First-principles data

Within MACE-MPA-0 (machine-learned potential), Cu2CrSbTe4 in R-3m (2 + 2 superlattice) is found to have a V/N of 31.7 Å³/atom.

Within PET-MAD-S 1.6 (machine-learned potential), tetragonal MoWAg2CuAl3 in P4mm (1/1 superlattice) is found to have a V/N of 15.2 Å³/atom.

Within r2SCAN, monoclinic CoIr2PdSi2Ge2 in Pm (1/1 superlattice) is found to have a V/N of 14.4 Å³/atom.

Within PBEsol, cubic TaNi4Zn in F-43m is found to have a V/N of 11.9 Å³/atom.

trigonal PdPt2NiSi2 in P3m1 was studied in r2SCAN, where its V/N equals 14.2 Å³/atom.

rhombohedral Zr3Ta3Al2 in R32 was studied in BEEF-vdW, where its V/N equals 19.3 Å³/atom.

Within HSE06, NbMo2 in P-3m1 is found to have a V/N of 16.1 Å³/atom.

trigonal Hf3Zr3FeSe2 in P31m (2/2 superlattice) was studied in HSE06, where its V/N equals 18.9 Å³/atom.